DFT-r2SCAN run on NaSr3TaO6 (space group R-3c) finished: net magnetization = 0.0 μB per atom
DFT-r2SCAN run on Mg3V5B12 (space group Pmm2) finished: net magnetization = 0.0 μB per atom
DFT-r2SCAN run on PrWN3 (space group R3c) (remark: 4f moments left out) finished: net magnetization = 0.0 μB per atom
DFT-r2SCAN run on ThPtZn (space group Pnma) finished: net magnetization = 0.0 μB per atom
HSE06+D3 run on Cu3TaTe2Se2 (space group P3m1) finished: net magnetization = 0.0 μB per atom
DFT-r2SCAN run on CoMnFe2N4 (space group I-42m) finished: net magnetization = 0.0 μB per atom
r²SCAN+rVV10 run on Ce8B4C5N3 (space group Cm) finished: net magnetization = 0.0 μB per atom
r²SCAN+rVV10 run on Na2Eu3 (space group C2/m) finished: net magnetization = 0.0 μB per atom
DFT-PBE run on ZrNi2Te (space group Fm-3m) finished: net magnetization = 0.0 μB per atom
DFT-r2SCAN run on Pb2MgWO6 (space group Fm-3m) finished: net magnetization = 0.0 μB per atom
DFT-r2SCAN run on K4Na5Lu9O18 (space group P31m) finished: net magnetization = 0.0 μB per atom
DFT-r2SCAN run on Na3O(NO2) (space group P-42_1m) finished: net magnetization = 0.0 μB per atom
DFT-r2SCAN run on Gd2Co2I (space group P-6m2) (remark: the magnetic order is undecided) finished: net magnetization = 0.0 μB per atom
DFT-r2SCAN run on CaYPd2 (space group P1) finished: net magnetization = 0.0 μB per atom
optB86b-vdW run on ZrCl (space group P-3m1) finished: net magnetization = 0.0 μB per atom
r²SCAN+rVV10 run on KSi3P3 (space group Pmn2_1) finished: net magnetization = 0.0 μB per atom
DFT-r2SCAN run on Ti7N8 (space group Cmmm) finished: net magnetization = 0.0 μB per atom
r²SCAN+rVV10 run on SrAgBi (space group P4/nmm) finished: net magnetization = 0.0 μB per atom
DFT-r2SCAN run on NaNbB2O6 (space group Cc) finished: net magnetization = 0.0 μB per atom
DFT-r2SCAN run on NaSrLaF6 (space group P3) finished: net magnetization = 0.0 μB per atom
DFT-r2SCAN run on Sr2MnRhSi2 (space group P-4m2) finished: net magnetization = 0.5 μB per atom
DFT-r2SCAN run on Sr3ErRhO6 (space group R-3c) (remark: 4f moments left out) finished: net magnetization = 0.0 μB per atom
DFT-r2SCAN run on Ti5(CN2)N5 (space group P4/mmm) finished: net magnetization = 0.0 μB per atom
DFT-r2SCAN run on rutile FeF2 (space group P4_2/mnm) finished: net magnetization = 0.0 μB per atom; vs experiment: FeF2 (amorphous): saturation moment per atom = 1.3 μB (film, approximate; saturated at high field, below 21 K, magnetization)
DFT-r2SCAN run on Ba2Ni2Ga3Ge (space group Cm) finished: net magnetization = 0.0 μB per atom
DFT-r2SCAN run on Rb2SbF5 (space group Cmcm) finished: net magnetization = 0.0 μB per atom
DFT-r2SCAN run on Ba2Sc2Cu13 (space group R3m) finished: net magnetization = 0.0 μB per atom
DFT-r2SCAN run on KTeF5 (space group Pbcm) finished: net magnetization = 0.0 μB per atom
DFT-r2SCAN run on CoP2 (space group Pa-3) finished: net magnetization = 0.0 μB per atom
r²SCAN+rVV10 run on Ag2HgBr4 (space group Fd-3m) finished: net magnetization = 0.0 μB per atom
BEEF-vdW run on RhSnTe2 (space group R-3m) finished: net magnetization = 0.0 μB per atom
DFT-r2SCAN run on HoNiC (space group P4_2/mmc) (remark: 4f moments left out) finished: net magnetization = 0.0 μB per atom